Computed values

| compound | system | theory | remark | result |
|---|---|---|---|---|
| Si–N bond cleavage in the silicon nitride cluster model Si(NHSiH₃)₂(NH₂)-NH₂ by HF with H₃PO₄ in aqueous solution | 3 further explicit waters, etchant at 1 mol/L, its parts already together, associative path | PBE0-D3(BJ)/SMD//B3LYP-D4 | this method missed its lab check | Gibbs energy change ΔG for forming the prereaction complex from the separated reactants at 25 °C -15.8 kJ mol⁻¹; ΔG‡(TS1) vs. separated reactants (Si–F formation, 25 °C) 3.1 kJ mol⁻¹; Gibbs free energy change for forming the intermediate adduct from the separated reactants at 25 °C -77.2 kJ mol⁻¹; Gibbs energy at 25 °C of the second transition state, where the silicon–nitrogen bond breaks, referenced to infinitely separated reactants -34.0 kJ mol⁻¹; Gibbs free energy of the product complex relative to the separated reactants at 25 °C -91.8 kJ mol⁻¹ |
| aqueous-phase Si–Cl bond breaking induced by the OH⁻ ion in Si(SiH₃)₃–Cl (model cluster for halogen-etched silicon) | no further explicit waters, etchant at 1 mol/L, direct path with no adduct | PBE0-D3(BJ)/SMD//B3LYP-D4 | this method missed its lab check; with so few waters the separated reactants lie too high, so the etchant seems too reactive | Gibbs energy change ΔG for forming the prereaction complex from the separated reactants at 25 °C 19.2 kJ mol⁻¹; Gibbs free energy of the product complex relative to the separated reactants at 25 °C -123.5 kJ mol⁻¹ |
| Al–N bond scission in Al(OH)F(H₂O)-NHAl(OH)₂(H₂O), a molecular model of AlN, via acidic hydrolysis with H₃O⁺ in water | 3 further explicit waters, etchant at 1 mol/L, hydrolysis | PBE0-D3(BJ)/SMD//B3LYP-D4 | this method missed its lab check; includes the metal's uptake of water; the metal may hold too few waters; forms with a further bridge, which can be much lower, were left out | Gibbs energy change ΔG for forming the prereaction complex from the separated reactants at 25 °C -31.8 kJ mol⁻¹; TS Gibbs energy relative to the separated reactants at 25 °C (Al-N breaks, H transfers) 34.1 kJ mol⁻¹; Gibbs free energy of the product complex relative to the separated reactants at 25 °C -86.5 kJ mol⁻¹ |
| F⁻-induced Si–O bond scission in the SiO₂ model cluster Si(OSiH₃)F₂-OSiH₃ in water | 2 further explicit waters, etchant at 1 mol/L, associative path | DLPNO-CCSD(T)/CBS//B3LYP-D4 plus ωB97M-V/SMD solvation | this method missed its lab check | Gibbs energy change ΔG for forming the prereaction complex from the separated reactants at 25 °C 38.4 kJ mol⁻¹; Gibbs free energy at 25 °C of adduct intermediate Int1 referenced to the infinitely separated reactants -22.7 kJ mol⁻¹; Gibbs energy of the Si–O bond-forming transition state (TS2) at 25 °C measured from the reactants at infinite separation 8.5 kJ mol⁻¹; Gibbs free energy change from the separated reactants to the second intermediate, an adduct, at 25 °C 8.9 kJ mol⁻¹; Gibbs energy ΔG of transition state 3 (involving 2 hydrogen transfers) at 25 °C referenced to the reactants at infinite separation 54.3 kJ mol⁻¹; Gibbs energy of the third reaction intermediate (adduct) minus the summed Gibbs energies of the individual reactants at 25 °C 33.9 kJ mol⁻¹ |
| Si–O bond cleavage in Si(OH)₃-OH by H₃PO₄ with H₃O⁺ in aqueous solution | 3 further explicit waters, etchant at 1 mol/L, its parts already together, associative path | PBE0-D3(BJ)/SMD//B3LYP-D4 | this method missed its lab check | Gibbs energy change ΔG for forming the prereaction complex from the separated reactants at 25 °C 15.5 kJ mol⁻¹; ΔG‡(TS1) vs. separated reactants (Si–O formation, 25 °C) 52.4 kJ mol⁻¹; Gibbs energy at 25 °C of the second transition state, where the silicon–oxygen bond breaks, referenced to infinitely separated reactants 55.8 kJ mol⁻¹; Gibbs free energy of the product complex relative to the separated reactants at 25 °C 15.8 kJ mol⁻¹ |
| Si–Si bond breaking by F⁻ attack on SiH(SiH₃)₂-SiH₃ in water (cluster model for Si) | 1 further explicit water, etchant at 1 mol/L, associative path | DLPNO-CCSD(T)/CBS//B3LYP-D4 plus ωB97M-V/SMD solvation | this method missed its lab check; with so few waters the separated reactants lie too high, so the etchant seems too reactive | Gibbs energy change ΔG for forming the prereaction complex from the separated reactants at 25 °C 23.6 kJ mol⁻¹; Gibbs free energy at 25 °C of adduct intermediate Int1 referenced to the infinitely separated reactants 20.3 kJ mol⁻¹; free energy of the second transition state (Si–Si bond breaking) with respect to the isolated reactants at 25 °C 81.6 kJ mol⁻¹; G(INT2) − G(separated reactants) at 25 °C (bond broken, new group on the center) 68.2 kJ mol⁻¹; Gibbs free energy change from the separate reactants to transition state 3 (forming the Si–O bond and transferring H) at 25 °C 83.9 kJ mol⁻¹; Gibbs free energy of the product complex relative to the separated reactants at 25 °C -34.9 kJ mol⁻¹ |
| the aqueous cleavage of the Mo-O bond of MoO2(OH)-OMoO2OH (a cluster model of MoO3) by acetic acid | 3 further explicit waters, etchant at 1 mol/L, a path on which the metal first binds the new group | LC-ωPBE-D3(BJ)/SMD//B3LYP-D4 | this method missed its lab check; includes the metal's uptake of water; the metal may hold too few waters; forms with a further bridge, which can be much lower, were left out | Gibbs energy change ΔG for forming the prereaction complex from the separated reactants at 25 °C -4.3 kJ mol⁻¹; Gibbs energy of the Mo–O bond-forming transition state (TS2) at 25 °C measured from the reactants at infinite separation 18.8 kJ mol⁻¹; Gibbs free energy of the second intermediate (bond intact, new non-water ligand on the metal) relative to the separated reactants at 25 °C -1.5 kJ mol⁻¹ |
| aqueous-phase Si–Cl cleavage through HF attack on a Si(SiH₃)₃–Cl cluster representing silicon after halogen etching | 1 further explicit water, etchant at 1 mol/L, associative path | ωB97M-V/C-PCM//B3LYP-D4 | this method missed its lab check | Gibbs energy change ΔG for forming the prereaction complex from the separated reactants at 25 °C 32.7 kJ mol⁻¹; Gibbs free energy change for forming the intermediate adduct from the separated reactants at 25 °C 58.4 kJ mol⁻¹; Gibbs free energy of the product complex relative to the separated reactants at 25 °C 39.2 kJ mol⁻¹ |
| aqueous oxidation of the Si-As bond of SiH2(OH)-AsH2 (a cluster model of arsenic-doped silicon) by H2O2 with NH3 | 3 further explicit waters, etchant at 1 mol/L, its parts already together, multistep oxidation | ωB97M-V/C-PCM//B3LYP-D4 | this method missed its lab check | Gibbs energy change ΔG for forming the prereaction complex from the separated reactants at 25 °C 24.0 kJ mol⁻¹; G(TS1) − G(separated reactants) for Si–O bond formation with H transfer at 25 °C 49.2 kJ mol⁻¹; Gibbs free energy change for forming the intermediate adduct from the separated reactants at 25 °C 27.8 kJ mol⁻¹; Gibbs free energy of TS2 (As–O bond formation, Si–As and O–O bond cleavage, H transfer) relative to the separated reactants at 25 °C 57.7 kJ mol⁻¹; Gibbs free energy of the product complex relative to the separated reactants at 25 °C -361.2 kJ mol⁻¹ |
| hydrolytic cleavage of the tungsten–oxygen bond of the WO₃ model compound WO₂(OH)-OWO₂OH by H2O in an aqueous medium | 4 further explicit waters, in pure water, hydrolysis | LC-ωPBE-D3(BJ)/SMD//B3LYP-D4 | this method missed its lab check; includes the metal's uptake of water; the metal may hold too few waters; forms with a further bridge, which can be much lower, were left out | Gibbs energy change ΔG for forming the prereaction complex from the separated reactants at 25 °C -54.9 kJ mol⁻¹; ΔG(separated reactants → TS) at 25 °C for W–O rupture -11.4 kJ mol⁻¹; Gibbs free energy of the product complex relative to the separated reactants at 25 °C -28.3 kJ mol⁻¹ |
| H₂F₃⁻-induced splitting of the Si–O bond in the borosilicate glass model Si(OH)₃-OB(OH)₂ under aqueous conditions | 3 further explicit waters, etchant at 1 mol/L, associative path | LC-ωPBE-D3(BJ)/SMD//B3LYP-D4 | this method missed its lab check | Gibbs energy change ΔG for forming the prereaction complex from the separated reactants at 25 °C 10.8 kJ mol⁻¹; ΔG‡(TS1) vs. separated reactants (Si–F formation, 25 °C) 44.2 kJ mol⁻¹; Gibbs free energy change for forming the intermediate adduct from the separated reactants at 25 °C 26.1 kJ mol⁻¹; Gibbs free energy of TS2 (Si–O bond cleavage with 2 H transfers) relative to the separated reactants at 25 °C 37.2 kJ mol⁻¹; Gibbs free energy of the product complex relative to the separated reactants at 25 °C -3.5 kJ mol⁻¹ |
| Si–N bond cleavage by H₃PO₄ together with H₃O⁺ in the silicon nitride cluster model Si(OH)₃-NHSiH₃ in aqueous solution | 3 further explicit waters, etchant at 1 mol/L, its parts already together, associative path | r²SCAN-D4/SMD//B3LYP-D4 | this method missed its lab check | Gibbs energy change ΔG for forming the prereaction complex from the separated reactants at 25 °C 9.6 kJ mol⁻¹; ΔG‡(TS1) vs. separated reactants (Si–O formation, 25 °C) 36.1 kJ mol⁻¹; Gibbs free energy change for forming the intermediate adduct from the separated reactants at 25 °C 0.6 kJ mol⁻¹; Gibbs energy at 25 °C of the second transition state, where the silicon–nitrogen bond breaks, referenced to infinitely separated reactants 16.3 kJ mol⁻¹; Gibbs free energy of the product complex relative to the separated reactants at 25 °C -47.5 kJ mol⁻¹ |
| HF attack on a WO₂(OH)-OWO₂OH cluster representing WO₃ with W–O bond rupture in aqueous medium | 3 further explicit waters, etchant at 1 mol/L, a path on which the metal first binds the new group | ωB97M-V/SMD//B3LYP-D4 | this method missed its lab check; includes the metal's uptake of water; the metal may hold too few waters; forms with a further bridge, which can be much lower, were left out | Gibbs energy change ΔG for forming the prereaction complex from the separated reactants at 25 °C -21.5 kJ mol⁻¹; ΔG for forming the first intermediate, with the bond unbroken and a new non-water ligand on the metal, from the separate reactants at 25 °C -63.6 kJ mol⁻¹; Gibbs energy ΔG of transition state 2 (transfer of hydrogen) relative to the infinitely separated reactants at 25 °C -6.9 kJ mol⁻¹; Gibbs free energy of the second intermediate (bond intact, new non-water ligand on the metal) relative to the separated reactants at 25 °C -41.7 kJ mol⁻¹; Gibbs free energy of TS3 (W-O bond cleavage) relative to the separated reactants at 25 °C -14.9 kJ mol⁻¹ |
| hydrolysis of the Si-Si bond in SiF₃-SiH₂SiH₃ (a cluster model of silicon) in aqueous solution | 3 further explicit waters, in pure water, associative path | LC-ωPBE-D3(BJ)/SMD//B3LYP-D4 | this method missed its lab check | Gibbs energy change ΔG for forming the prereaction complex from the separated reactants at 25 °C 22.4 kJ mol⁻¹; G(TS1) − G(separated reactants) for Si–O bond formation with H transfer at 25 °C 49.8 kJ mol⁻¹; Gibbs free energy change for forming the intermediate adduct from the separated reactants at 25 °C 4.8 kJ mol⁻¹; TS2 free energy relative to the sum of the isolated reactants (Si-Si breaking, transfer of 3 H, T = 25 °C) 100.8 kJ mol⁻¹; Gibbs free energy of the product complex relative to the separated reactants at 25 °C -85.0 kJ mol⁻¹ |
| reaction in which HF, acting with the H₃O⁺ cation, splits the Al–O bond of Al(OH)₂(H₂O)–OSi(OH)₃ (a cluster model of aluminum silicate) in water | 3 further explicit waters, etchant at 1 mol/L, its parts already together, a path on which the metal first binds the new group | DLPNO-CCSD(T)/CBS//B3LYP-D4 plus ωB97M-V/SMD solvation | this method missed its lab check; includes the metal's uptake of water; the metal may hold too few waters; forms with a further bridge, which can be much lower, were left out | Gibbs energy change ΔG for forming the prereaction complex from the separated reactants at 25 °C -61.0 kJ mol⁻¹; Gibbs free energy of TS3 (Al-O bond cleavage) relative to the separated reactants at 25 °C -34.4 kJ mol⁻¹ |
| aqueous-phase Si–O bond cleavage of Si(NH₂)₃–OSiH₃ (silicon oxynitride cluster) by HF alongside H₃PO₄ | 3 further explicit waters, etchant at 1 mol/L, its parts already together, associative path | LC-ωPBE-D3(BJ)/SMD//B3LYP-D4 | this method missed its lab check | Gibbs energy change ΔG for forming the prereaction complex from the separated reactants at 25 °C -14.8 kJ mol⁻¹; G(TS1) − G(separated reactants) for Si–F bond formation with H transfer at 25 °C -5.0 kJ mol⁻¹; Gibbs free energy at 25 °C of adduct intermediate Int1 referenced to the infinitely separated reactants -63.2 kJ mol⁻¹; Gibbs energy ΔG of transition state 2 (transfer of hydrogen) relative to the infinitely separated reactants at 25 °C -63.6 kJ mol⁻¹; Gibbs free energy change from the separated reactants to the second intermediate, an adduct, at 25 °C -88.4 kJ mol⁻¹; Gibbs energy of the third reaction intermediate (adduct) minus the summed Gibbs energies of the individual reactants at 25 °C -62.8 kJ mol⁻¹ |
| aqueous cleavage of the Si-O bond of Si(OH)F2-OH by F⁻ with NH4⁺ | 3 further explicit waters, etchant at 1 mol/L, its parts already together, associative path | LC-ωPBE-D3(BJ)/SMD//B3LYP-D4 | this method missed its lab check | Gibbs energy change ΔG for forming the prereaction complex from the separated reactants at 25 °C 1.5 kJ mol⁻¹; ΔG‡(TS1) vs. separated reactants (Si–F formation, 25 °C) 25.5 kJ mol⁻¹; Gibbs free energy at 25 °C of adduct intermediate Int1 referenced to the infinitely separated reactants -8.5 kJ mol⁻¹; Gibbs free energy change from the separated reactants to the second intermediate, an adduct, at 25 °C 43.7 kJ mol⁻¹; relative Gibbs energy of TS3 (Si-O scission and H transfer, 25 °C, separated reactants = 0) 45.1 kJ mol⁻¹; Gibbs free energy of the product complex relative to the separated reactants at 25 °C 18.4 kJ mol⁻¹ |
| Sn–O bond scission in Sn(OH)₂F-OSn(OH)₃, a molecular model of SnO₂, via acidic hydrolysis with H₃O⁺ in water | 3 further explicit waters, etchant at 1 mol/L, hydrolysis | ωB97M-V/C-PCM//B3LYP-D4 | this method missed its lab check; includes the metal's uptake of water; the metal may hold too few waters; forms with a further bridge, which can be much lower, were left out | Gibbs energy change ΔG for forming the prereaction complex from the separated reactants at 25 °C -119.5 kJ mol⁻¹; ΔG(separated reactants → TS) at 25 °C for Sn–O rupture -66.6 kJ mol⁻¹ |
| the aqueous cleavage of the Si-C bond of Si(OH)3-CH3 (a cluster model of a low-k organosilicate) by HF2⁻ | 4 further explicit waters, etchant at 1 mol/L, associative path | LC-ωPBE-D3(BJ)/SMD//B3LYP-D4 | this method missed its lab check | Gibbs energy change ΔG for forming the prereaction complex from the separated reactants at 25 °C 13.5 kJ mol⁻¹; ΔG‡(TS1) vs. separated reactants (Si–F formation, 25 °C) 70.0 kJ mol⁻¹; Gibbs free energy change for forming the intermediate adduct from the separated reactants at 25 °C 50.7 kJ mol⁻¹; ΔG_TS2 relative to the free reactants (Si-C breaking with H transfer, T = 25 °C) 163.3 kJ mol⁻¹; Gibbs free energy of the product complex relative to the separated reactants at 25 °C -86.1 kJ mol⁻¹ |
| aqueous-phase HCl attack that cleaves the Ti–O bond of the Ti-silicate model cluster TiF₃-OSi(OH)₃ | 3 further explicit waters, etchant at 1 mol/L, its parts already together, a path on which the metal first binds the new group | ωB97M-V/SMD//B3LYP-D4 | this method missed its lab check; includes the metal's uptake of water; the metal may hold too few waters; forms with a further bridge, which can be much lower, were left out | Gibbs energy change ΔG for forming the prereaction complex from the separated reactants at 25 °C -37.4 kJ mol⁻¹; ΔG‡(TS1) vs. separated reactants (Ti–Cl formation, 25 °C) 1.1 kJ mol⁻¹; ΔG for forming the first intermediate, with the bond unbroken and a new non-water ligand on the metal, from the separate reactants at 25 °C -32.5 kJ mol⁻¹; Gibbs energy ΔG of transition state 2 (transfer of hydrogen) relative to the infinitely separated reactants at 25 °C -25.5 kJ mol⁻¹; Gibbs free energy of the second intermediate (bond intact, new non-water ligand on the metal) relative to the separated reactants at 25 °C -32.3 kJ mol⁻¹; Gibbs free energy of the product complex relative to the separated reactants at 25 °C -32.4 kJ mol⁻¹ |
| breaking of the Ge-Si bond in a cluster model of SiGe, GeH(SiH₃)(OH)-SiH₃, by HF with H₃O⁺ participation in the aqueous phase | 3 further explicit waters, etchant at 1 mol/L, its parts already together, direct path with no adduct | r²SCAN-D4/SMD//B3LYP-D4 | this method missed its lab check | Gibbs energy change ΔG for forming the prereaction complex from the separated reactants at 25 °C 12.3 kJ mol⁻¹; free energy of activation for Ge–F bond formation with Ge–Si bond cleavage and 3 hydrogen transfers at 25 °C, measured from the isolated reactants 152.3 kJ mol⁻¹; Gibbs free energy of the product complex relative to the separated reactants at 25 °C -5.3 kJ mol⁻¹ |
| the aqueous cleavage of the Si-O bond of Si(OH)2-O in the ring Si(OH)2O(SiH2O)4 (a cluster model of SiO2) by OH⁻ with N(CH3)4⁺ | 3 further explicit waters, etchant at 1 mol/L, its parts already together, associative path | r²SCAN-D4/SMD//B3LYP-D4 | this method missed its lab check | Gibbs energy change ΔG for forming the prereaction complex from the separated reactants at 25 °C -37.6 kJ mol⁻¹; G(TS1) − G(separated reactants) for Si–O bond formation with H transfer at 25 °C 26.2 kJ mol⁻¹; Gibbs free energy change for forming the intermediate adduct from the separated reactants at 25 °C -11.2 kJ mol⁻¹; Gibbs energy at 25 °C of the second transition state, where the silicon–oxygen bond breaks, referenced to infinitely separated reactants 9.4 kJ mol⁻¹; Gibbs free energy of the product complex relative to the separated reactants at 25 °C -38.4 kJ mol⁻¹ |
| aqueous cleavage of the Si-O bond of Si(OH)3-OB(OH)3⁻ (a cluster model of borosilicate glass) by HO2⁻ (keeping its O-O bond) | 3 further explicit waters, etchant at 1 mol/L, associative path | LC-ωPBE-D3(BJ)/SMD//B3LYP-D4 | this method missed its lab check; continuum solvation is poor at so high a charge | Gibbs energy change ΔG for forming the prereaction complex from the separated reactants at 25 °C 4.2 kJ mol⁻¹; ΔG‡(TS1) vs. separated reactants (Si–O formation, 25 °C) 44.1 kJ mol⁻¹; Gibbs free energy change for forming the intermediate adduct from the separated reactants at 25 °C 31.3 kJ mol⁻¹; Gibbs free energy of TS2 (Si–O bond cleavage with 2 H transfers) relative to the separated reactants at 25 °C 66.7 kJ mol⁻¹; Gibbs free energy of the product complex relative to the separated reactants at 25 °C 21.1 kJ mol⁻¹ |
| Si-O bond cleavage of Si(OH)₂-O in ring Si(OH)₂O(SiH₂O)₂ (strained-SiO₂ cluster model) by H2O with NH₃ assistance, in aqueous solution | 3 further explicit waters, etchant at 1 mol/L, associative path | ωB97M-V/SMD//B3LYP-D4 | this method missed its lab check | Gibbs energy change ΔG for forming the prereaction complex from the separated reactants at 25 °C 19.4 kJ mol⁻¹; G(TS1) − G(separated reactants) for Si–O bond formation with H transfer at 25 °C 50.0 kJ mol⁻¹; Gibbs free energy change for forming the intermediate adduct from the separated reactants at 25 °C 33.3 kJ mol⁻¹; Gibbs energy at 25 °C of the second transition state, where the silicon–oxygen bond breaks, referenced to infinitely separated reactants 50.4 kJ mol⁻¹; Gibbs free energy of the product complex relative to the separated reactants at 25 °C 9.9 kJ mol⁻¹ |
| Zr–O bond cleavage in Zr(OH)₃-OZr(OH)₃ (a cluster model of ZrO₂) by HF₂⁻ in aqueous solution | 2 further explicit waters, etchant at 1 mol/L, a path on which the metal first binds the new group | ωB97M-V/C-PCM//B3LYP-D4 | this method missed its lab check; includes the metal's uptake of water; the metal may hold too few waters; forms with a further bridge, which can be much lower, were left out | Gibbs energy change ΔG for forming the prereaction complex from the separated reactants at 25 °C -54.5 kJ mol⁻¹; ΔG‡(TS1) vs. separated reactants (Zr–F formation, 25 °C) -51.9 kJ mol⁻¹; ΔG for forming the first intermediate, with the bond unbroken and a new non-water ligand on the metal, from the separate reactants at 25 °C -124.7 kJ mol⁻¹; Gibbs energy of the Zr–F bond-forming transition state (TS2) at 25 °C measured from the reactants at infinite separation -119.5 kJ mol⁻¹; Gibbs free energy of the second intermediate (bond intact, new non-water ligand on the metal) relative to the separated reactants at 25 °C -194.9 kJ mol⁻¹; TS3 free energy referenced to the free reactants (H transfer, 25 °C) -137.9 kJ mol⁻¹ |
| Ga–O bond cleavage in GaCl₂(H₂O)-OGa(OH)₂(H₂O) (a cluster model of Ga₂O₃) by HF₂⁻ in aqueous solution | 3 further explicit waters, etchant at 1 mol/L, a path on which the metal first binds the new group | ωB97M-V/C-PCM//B3LYP-D4 | this method missed its lab check; includes the metal's uptake of water; the metal may hold too few waters; forms with a further bridge, which can be much lower, were left out | Gibbs energy change ΔG for forming the prereaction complex from the separated reactants at 25 °C -10.4 kJ mol⁻¹; ΔG‡(TS1) vs. separated reactants (Ga–F formation, 25 °C) -6.7 kJ mol⁻¹; ΔG for forming the first intermediate, with the bond unbroken and a new non-water ligand on the metal, from the separate reactants at 25 °C -50.7 kJ mol⁻¹; G(TS2) − G(separated reactants) for the Ga–F bond-forming and H-transfer step at 25 °C -23.8 kJ mol⁻¹; Gibbs free energy of the second intermediate (bond intact, new non-water ligand on the metal) relative to the separated reactants at 25 °C -63.1 kJ mol⁻¹; Gibbs free energy of TS3 (Ga-O bond cleavage) relative to the separated reactants at 25 °C -29.3 kJ mol⁻¹ |
| attack of F⁻(aq) that cleaves the Ti–O linkage in Ti(OSiH₃)₂(OH)–OSiH₃ (a molecular model of titanium silicate) | 3 further explicit waters, etchant at 1 mol/L, a path on which the metal first binds the new group | r²SCAN-D4/SMD//B3LYP-D4 | this method missed its lab check; includes the metal's uptake of water; the metal may hold too few waters; forms with a further bridge, which can be much lower, were left out | Gibbs energy change ΔG for forming the prereaction complex from the separated reactants at 25 °C 8.5 kJ mol⁻¹; ΔG‡(TS1) vs. separated reactants (Ti–F formation, 25 °C) 19.7 kJ mol⁻¹; ΔG for forming the first intermediate, with the bond unbroken and a new non-water ligand on the metal, from the separate reactants at 25 °C -15.8 kJ mol⁻¹; Gibbs energy ΔG of transition state 2 (transfer of hydrogen) relative to the infinitely separated reactants at 25 °C 18.1 kJ mol⁻¹; Gibbs free energy of the second intermediate (bond intact, new non-water ligand on the metal) relative to the separated reactants at 25 °C 12.7 kJ mol⁻¹; Gibbs free energy of the product complex relative to the separated reactants at 25 °C 5.0 kJ mol⁻¹ |
| aqueous-phase H₃PO₄ attack that cleaves the Al–O bond of the Al-silicate model cluster Al(OH)₂(H₂O)-OSi(OH)₃ | 3 further explicit waters, etchant at 1 mol/L, a path on which the metal first binds the new group | ωB97M-V/C-PCM//B3LYP-D4 | this method missed its lab check; includes the metal's uptake of water; the metal may hold too few waters; forms with a further bridge, which can be much lower, were left out | Gibbs energy change ΔG for forming the prereaction complex from the separated reactants at 25 °C -23.3 kJ mol⁻¹; ΔG for forming the first intermediate, with the bond unbroken and a new non-water ligand on the metal, from the separate reactants at 25 °C -3.8 kJ mol⁻¹; Gibbs energy ΔG of transition state 3 (involving 2 hydrogen transfers) at 25 °C referenced to the reactants at infinite separation -19.4 kJ mol⁻¹ |
| breaking of the Si-N bond by H₂PO₄⁻(aq) in SiN_x modeled as the cluster Si(NHSiH₃)F₂-NHSiH₃ | 3 further explicit waters, etchant at 1 mol/L, associative path | ωB97M-V/SMD//B3LYP-D4 | this method missed its lab check | Gibbs energy change ΔG for forming the prereaction complex from the separated reactants at 25 °C 17.1 kJ mol⁻¹; ΔG‡(TS1) vs. separated reactants (Si–O formation, 25 °C) 38.1 kJ mol⁻¹; Gibbs free energy at 25 °C of adduct intermediate Int1 referenced to the infinitely separated reactants 0.5 kJ mol⁻¹; free energy of the second transition state (2 hydrogen transfers) with respect to the isolated reactants at 25 °C 25.6 kJ mol⁻¹; Gibbs free energy change from the separated reactants to the second intermediate, an adduct, at 25 °C -6.8 kJ mol⁻¹; Gibbs free energy of TS3 (Si-N bond cleavage) relative to the separated reactants at 25 °C 2.8 kJ mol⁻¹ |
| low-k OSG Si-O scission by HF with HCl (aqueous, cluster model Si(OSiH₃)(CH₃)₂-OSiH₃) | 3 further explicit waters, etchant at 1 mol/L, its parts already together, associative path | ωB97M-V/C-PCM//B3LYP-D4 | this method missed its lab check | Gibbs energy change ΔG for forming the prereaction complex from the separated reactants at 25 °C 32.0 kJ mol⁻¹; free energy of activation from the separated reactants to the first transition state at 25 °C (Si–F bond formation with 3 hydrogen transfers) 81.8 kJ mol⁻¹; Gibbs free energy change for forming the intermediate adduct from the separated reactants at 25 °C 67.3 kJ mol⁻¹; Gibbs free energy of the product complex relative to the separated reactants at 25 °C 19.0 kJ mol⁻¹ |
| reaction of F⁻ with the SiH₂(SiH₂)₅ ring in water breaking its SiH₂-SiH₂ Si-Si bond (cluster model of amorphous Si) | 3 further explicit waters, etchant at 1 mol/L, associative path | ωB97M-V/C-PCM//B3LYP-D4 | this method missed its lab check | Gibbs energy change ΔG for forming the prereaction complex from the separated reactants at 25 °C 39.4 kJ mol⁻¹; ΔG‡(TS1) vs. separated reactants (Si–F formation, 25 °C) 53.4 kJ mol⁻¹; Gibbs free energy at 25 °C of adduct intermediate Int1 referenced to the infinitely separated reactants 48.6 kJ mol⁻¹; G(INT2) − G(separated reactants) at 25 °C (bond broken, new group on the center) 73.8 kJ mol⁻¹; Gibbs energy at 25 °C of the third reaction intermediate (bond broken, new group bonded to the center) minus that of the separated reactants 73.1 kJ mol⁻¹; free energy of the H-transfer transition state TS4 relative to the isolated reactants at 25 °C 85.1 kJ mol⁻¹ |
| NH₃-mediated Sn–O bond hydrolysis in Sn(OH)₃–OSn(OH)₃ (SnO₂ cluster model) in water | 3 further explicit waters, etchant at 1 mol/L, hydrolysis | ωB97M-V/SMD//B3LYP-D4 | this method missed its lab check; includes the metal's uptake of water; the metal may hold too few waters; forms with a further bridge, which can be much lower, were left out | Gibbs energy change ΔG for forming the prereaction complex from the separated reactants at 25 °C -126.1 kJ mol⁻¹; ΔG(separated reactants → TS) at 25 °C for Sn–O rupture -78.9 kJ mol⁻¹; Gibbs free energy of the product complex relative to the separated reactants at 25 °C -82.7 kJ mol⁻¹ |